epsilon-dititanium nitride (space group P42/mnm), neutral point defect Va(N), Ti-rich case, periodic cell with 24 atoms
functional: MACE-MPA-0 (machine-learned potential)
formation enthalpy: 0.17 eV

tr6-calcium disilicide, neutral point defect Si(i), Ca-rich case, periodic cell with 24 atoms
functional: revTPSS
remark: doubtful: it includes the strain energy of another functional's geometry
formation enthalpy: 2.44 eV

triclinic In2Al5AsSb6 (space group P1), neutral point defect Va(In) (site 2 of 2), 28-site supercell, all Δμ = 0 relative to the elemental phases
functional: LDA
remark: doubtful: it includes the strain energy of another functional's geometry
formation enthalpy: 2.69 eV

monoclinic ordered PbS0.6Se0.4 (space group C2/m), neutral point defect Va(Se), 30-site supercell, all Δμ = 0 relative to the elemental phases
functional: r²SCAN
formation enthalpy: 2.53 eV

cubic ordered Ga0.25In0.75N (space group P-43m), neutral point defect In(i), 32-site supercell, all Δμ = 0 relative to the elemental phases
functional: GGA-PBEsol
remark: doubtful: it includes the strain energy of another functional's geometry
formation enthalpy: 5.21 eV

hexagonal NbWSe4 (space group P-6m2), neutral point defect Se(W), 24-site supercell, all Δμ = 0 relative to the elemental phases
functional: LDA
remark: doubtful: it includes the strain energy of another functional's geometry
formation enthalpy: 4.18 eV

W3MoS2Se6 (space group Pm), neutral Mo-on-W antisite (site 2 of 3), 24-atom cell, from the pure elements
functional: PBE+D3(BJ)
formation enthalpy: -0.35 eV

trigonal ordered Ge0.875Sn0.125 (space group P3m1), neutral point defect Ge(Sn), Sn-rich chemical potentials, 32 atoms per supercell, biaxial ε∥ = +3% in (0001)
functional: PET-MAD-S 1.6 (machine-learned potential)
formation enthalpy: 0.00 eV

half-Heusler TiPtSn, neutral point defect Va(Sn), 24-site supercell, all Δμ = 0 relative to the elemental phases
functional: r²SCAN
formation enthalpy: 4.42 eV

TaNbMoP3 (space group P3m1), neutral C interstitial, under +1% of biaxial strain in the (0001) plane, 24-atom cell, from the pure elements
functional: GGA-PBEsol
formation enthalpy: 3.37 eV

trigonal GeSi3C3Sn (space group P3m1), neutral point defect Sn(Ge), 32-site supercell, all Δμ = 0 relative to the elemental phases
functional: GGA-PBE
remark: doubtful: it includes the strain energy of another functional's geometry
formation enthalpy: 1.00 eV

orthorhombic ordered TiSi0.5Ge0.5 (space group Pmmm), neutral point defect H(i), 32-site supercell, all Δμ = 0 relative to the elemental phases
functional: GGA-PBE
formation enthalpy: 0.82 eV

orthorhombic HfGe2SiO8 (space group Cmmm), neutral point defect Va(Ge), 24-site supercell, all Δμ = 0 relative to the elemental phases
functional: SevenNet-l3i5 (machine-learned potential)
formation enthalpy: 9.48 eV

rhombohedral ordered ScGa0.5Al0.5O3 (space group R3), neutral point defect Va(O) (site 2 of 2), 40-site supercell, all Δμ = 0 relative to the elemental phases
functional: vdW-DF-C09
remark: doubtful: it includes the strain energy of another functional's geometry
formation enthalpy: 5.83 eV

trigonal TiMoN2 (space group P3m1), neutral point defect Va(N) (site 1 of 4), 32-site supercell, all Δμ = 0 relative to the elemental phases
functional: PET-OMat-S (machine-learned potential)
formation enthalpy: 3.41 eV

NiSbSe (space group P213), neutral Se-on-Ni antisite, 24-atom cell, from the pure elements
functional: GGA-PBEsol
formation enthalpy: 1.88 eV

Ga4SeS3 (space group P3m1), neutral Se-on-S antisite (site 1 of 3), 32-atom cell, from the pure elements
functional: PBE+D3(BJ)
formation enthalpy: 0.35 eV

monoclinic TiTaNbO6 (space group C2/m), neutral point defect Va(Ta) (site 2 of 2), 36-site supercell, all Δμ = 0 relative to the elemental phases
functional: PET-MAD-S 1.6 (machine-learned potential)
formation enthalpy: 2.60 eV

In2Ga2N3As (space group Pm), neutral As vacancy, 32-atom cell, from the pure elements
functional: GGA-PBE
formation enthalpy: 1.46 eV

MgSc4CdAl2 (space group R-3m), neutral Sc-on-Cd antisite, 32-atom cell, from the pure elements
functional: PET-MAD-S 1.6 (machine-learned potential)
formation enthalpy: 0.98 eV

rhombohedral ordered SnS1.75Se0.25 (space group R3m), neutral point defect Va(S) (site 3 of 3), 24-site supercell, all Δμ = 0 relative to the elemental phases
functional: PET-OMAD-S (machine-learned potential)
formation enthalpy: 1.63 eV

LiHS (space group Pmc21), neutral Li interstitial, 24-atom cell, from the pure elements
functional: GGA-PBE
remark: doubtful: it includes the strain energy of another functional's geometry
formation enthalpy: 0.78 eV

tetragonal ZrVF6 (space group I4/mmm), neutral point defect Zr(V), 32-site supercell, all Δμ = 0 relative to the elemental phases
functional: r2SCAN+rVV10
formation enthalpy: 1.12 eV

ordered InAlSe1.5Te1.5, neutral point defect Te(In) (5-fold site) in a sheet, 20-site supercell, all Δμ = 0 relative to the elemental phases
functional: SevenNet-l3i5 (machine-learned potential)
formation enthalpy: 1.09 eV

orthorhombic Sc2InN3 (space group Immm), neutral point defect Sc(In), 30-site supercell, all Δμ = 0 relative to the elemental phases
functional: GGA-PBE
formation enthalpy: -4.68 eV

tetragonal In2BP2As (space group I-4m2), neutral point defect As(B), 30-site supercell, all Δμ = 0 relative to the elemental phases
functional: GGA-PBE
remark: doubtful: it includes the strain energy of another functional's geometry
formation enthalpy: -0.70 eV

cubic ZrNi2 (space group Fd-3m), neutral point defect Ni(Zr), Ni-rich case, periodic cell with 24 atoms
functional: SevenNet-l3i5 (machine-learned potential)
formation enthalpy: -1.57 eV

trigonal Bi5SbSeTe5 (space group P3m1), neutral point defect Sb(i), 36-site supercell, all Δμ = 0 relative to the elemental phases
functional: PBEsol+D3
remark: doubtful: it includes the strain energy of another functional's geometry
formation enthalpy: 2.20 eV

rhombohedral ordered In0.5Ga0.5P (space group R-3m), neutral point defect Va(In), 28-site supercell, all Δμ = 0 relative to the elemental phases
functional: MACE-MPA-0 (machine-learned potential)
formation enthalpy: 1.56 eV

trigonal Sc2Ge2Te5 (space group P-3m1), neutral point defect Va(Te) (next to 3 Sc), 36-site supercell, all Δμ = 0 relative to the elemental phases
functional: LDA
remark: doubtful: it includes the strain energy of another functional's geometry
formation enthalpy: 3.36 eV

rhombohedral SrLaFe2O6 (space group R32), neutral point defect B(i), 40-site supercell, all Δμ = 0 relative to the elemental phases
functional: GGA-PBEsol
remark: doubtful
formation enthalpy: 0.63 eV

monoclinic BiSb3SeTe5 (space group Cm), neutral point defect Te(Sb) (site 1 of 3), 30-site supercell, all Δμ = 0 relative to the elemental phases
functional: PET-MAD-S 1.6+D3(BJ) (machine-learned potential)
formation enthalpy: 0.98 eV